Computed values

hexagonal Mg7Ga (No. 187) | r²SCAN, with independent particles | film's extinction coefficient k at 365 nm 3.42 | film's refractive index n at 365 nm 0.37
orthorhombic SbAsSe3 (No. 62) | HSE06+D3 | calculated least direct gap 0.91 eV | density 5.97 g/cm³ | energy above competing phases 9 meV/atom
SrNiAl4 (Cmcm) | phonons alone in PBEsol, at 300 K | mean free path of electrons at 300 K 9.6 nm
PdTeICl (P-1) | HSE06 hybrid DFT | calculated band gap 0.67 eV